crystal & symmetry & method & result \\
\hline
monoclinic Sc$_{6}$ZnSe$_{3}$S$_{2}$ & C2/m, #12 & HSE06 & theoretical band gap 0.00 eV \\
orthorhombic Pt$_{4}$HfMgSi$_{2}$ & Amm2, #38 & r2SCAN & mean Bader basin volume (Mg) 5.5 Å³; mean Bader basin volume (Hf) 12.6 Å³; mean Bader basin volume (Pt) 21.7 Å³; mean Bader basin volume (Si) 10.5 Å³ \\
TaMnFeSi & F-43m & r2SCAN & electron density of states mass 0.66 m_e; effective density of conduction states at 300 K 1.4e+19 per cm³; distance to the next conduction band 0.42 eV; hole mass 0.84 m_e; hole density of states mass 1.7 m_e; effective density of valence states at 300 K 5.5e+19 per cm³ \\
orthorhombic Zn$_{6}$PtPd & Fmmm, #69 & r2SCAN & unscreened plasma energy of free electrons 7.46 eV; least unscreened plasma energy over polarisations 6.55 eV; lowest plasmon 13.46 eV; plasmonic quality −ε1/ε2 at 633 nm 1.2; sunlight absorbed by an opaque piece 24 %; daylight through a 10 nm film 27 % \\
monoclinic LaBSe$_{3}$ & P2$_{1}$/c, #14 & r2SCAN & electron density of states mass 4.6 m_e; effective density of conduction states at 300 K 2.5e+20 per cm³; distance to the next conduction band 0.00 eV; hole mass 0.66 m_e; hole density of states mass 0.75 m_e; effective density of valence states at 300 K 1.6e+19 per cm³ \\
monoclinic Ga$_{2}$Co$_{4}$La$_{2}$Ca & C2/m, #12 & r2SCAN & mean Bader basin volume (Ca) 15.4 Å³; mean Bader basin volume (La) 24.0 Å³; mean Bader basin volume (Co) 18.7 Å³; mean Bader basin volume (Ga) 20.6 Å³ \\
tetragonal Zn$_{5}$Ag$_{4}$Zr & P4/mmm, #123 & r2SCAN & plasma frequency 6.38 eV; rms Fermi velocity 8.50 ×10⁵ m/s; resistivity times mean free path 11.0 ×10⁻¹⁶ Ω m²; lowest plasma frequency 5.37 eV; highest plasma frequency 6.82 eV; resistivity times mean free path along best axis 9.51 ×10⁻¹⁶ Ω m² \\
TlZrF5 & P21/c & r2SCAN & mean Bader charge (Tl) 0.91 e; mean Bader charge (Zr) 2.90 e; mean Bader charge (F) -0.76 e \\
FrBiS2 & R-3m & r2SCAN+rVV10 & distance to the next valence band 0.65 eV \\
monoclinic PuSr$_{2}$Cs$_{2}$O$_{6}$ & C2/m, #12 & r2SCAN+U & sizes of spin moments (with spin-orbit coupling, Pu) 1.99 μB; net spin moment (with spin-orbit coupling) 1.88 μB per formula unit \\
hexagonal WTaGe & P$\bar{6}$2m, #189 & r2SCAN & absorption of a small sphere in water (400 to 700 nm) 8.7 μm²/μm³; absorption of a small sphere in water (700 to 1350 nm) 3.1 μm²/μm³ \\
rhombohedral SrFeTiP$_{3}$O$_{12}$ & R3c, #161 & r2SCAN+U & distance to the next valence band of its spin 0.03 eV \\
tetragonal Al$_{2}$Nb$_{2}$Hf & P4/mbm, #127 & r2SCAN & volume 17.8 Å³/atom \\
triclinic Ti$_{2}$KBr$_{8}$ & P$\bar{1}$, #2 & r2SCAN+U+rVV10 & largest spin moment within a sphere 0.84 μB \\
V4CrAl3 & Pmmm & r2SCAN & field gradient Vzz (Cr) 4.22 ×10²¹ V/m²; field gradient's asymmetry (Cr) 0.84; quadrupole coupling size (Cr) 15.3 MHz; highest NQR line (Cr) 8.51 MHz \\
tetragonal NiSrSiN & P4/nmm, #129 & r2SCAN & theoretical band gap 0.00 eV \\
rhombohedral Na$_{3}$BaN$_{4}$O$_{12}$ & R32, #155 & r2SCAN & net moment 0.05 μB/atom \\
rhombohedral ZnBa$_{3}$O$_{4}$ & R$\bar{3}$c, #167 & HSE06 & theoretical band gap 3.48 eV \\
tetragonal RhRuTa$_{2}$ & I4/mmm, #139 & r2SCAN & nearest neighbours (Ta–Rh) 2.76 Å; nearest neighbours (Ta–Ru) 2.76 Å \\
orthorhombic CuYPbSe$_{3}$ & Cmcm, #63 & r2SCAN & theoretical band gap 1.46 eV \\
Ba2VSe4 & P21/m & r2SCAN & mean spins with what they induce (V) 1 μB \\
MnSeO4 & Cmcm & r2SCAN+U & gap slope with pressure -25.5 meV/GPa; theoretical gap slope with log volume 1.45 eV; theoretical least direct gap slope with log volume 3.34 eV; log moment slope with log volume 0.06; hydrostatic bulk modulus 56.7 GPa \\
triclinic C$_{22}$H$_{32}$S$_{4}$ & P$\bar{1}$, #2 & r2SCAN+rVV10 & electron density of states mass 4.1 m_e; effective density of conduction states at 300 K 2.1e+20 per cm³; distance to the next conduction band 0.64 eV; hole mass 2.0 m_e; hole density of states mass 4.3 m_e; effective density of valence states at 300 K 2.2e+20 per cm³ \\
monoclinic AcH$_{2}$F$_{6}$ & C2/m, #12 & r2SCAN & nearest neighbours (H–F) 1.03 Å; nearest neighbours (F–F) 1.93 Å; nearest neighbours (Ac–F) 2.54 Å \\